crystal & space group & system & method & theoretical largest gap near EF [eV] & theoretical electronic gap between occupied and empty levels [eV] & lab value \\
\hline
Ag2CdSiS2Se2 & Fmm2 & I_S center, site fraction 1/8 & r2SCAN+rVV10+SOC & 0.808 & 0.000 & - \\
rock-salt AlN & - & - & B1WC & 6.003 & 6.003 & AlN (2H, P63mc): band gap 6.2 eV (300 K) \\